GGA-PBEsol gives Li3Ge [Immm] a mean density of states in a window of roughly ±0.4 eV centred on EF of 0.328 states/eV per atom.

rev-vdW-DF2 predicts that a Ge substitutional on Si in Sc₄Si₃ [I4̄3d] (substitution level 1/12) (remark: doubtful: it includes the strain energy of another functional's geometry) has a ΔE_sub of -0.30 eV.

rVV10 predicts that Mo₃VS₆Se₂ [P6̄m2] (remark: doubtful: the moment doesn't fit the electron count, so bands are partly filled on this k-mesh) has a mean density of states in a window of roughly ±0.4 eV centred on EF of 0.127 states/eV per atom, a spin polarization around the Fermi energy of -10.36 % and a maximum atom-resolved spin moment of 0.882 Bohr magnetons.

r²SCAN predicts that MoPt₆Ni₅ [Immm] has a mean density of states in a window of roughly ±0.4 eV centred on EF of 0.949 states/eV per atom, a spin polarization around the Fermi energy of -46.27 % and a maximum atom-resolved spin moment of 0.884 Bohr magnetons.

MS1 predicts that Sb substituting for Bi (8-fold site) in CuHf2Bi3 [P-4m2] (1 in 12) (remark: doubtful: it includes the strain energy of another functional's geometry) has a ΔE_sub of -0.64 eV.

HSE predicts that a (112̄0)-oriented LaIrGe surface [P6₃/mmc] (4.3 Å thick film) has a computed bandgap of 0.00 eV. In the lab, bulk LaIrGe (tI12 (LaPtSi), I41md) shows a band gap of 0 eV (a metal, no gap).

HSE gives a neutral O-site vacancy in lithium gallate [I4̄2d] (supercell size: 32 atoms) a computed largest eigenvalue gap in the neighborhood of the Fermi level of 4.038 eV and a computed HOMO-LUMO gap of 4.038 eV. Experiment gives undoped LiGaO2 (orthorhombic, Pna21) a band gap of 5.6 eV.

r2SCAN+D3(BJ)-ATM gives a (001)-oriented V₂Al₃ surface [P4₁32] (10.0 Å thick film) an E_vac − EF of 4.22 eV.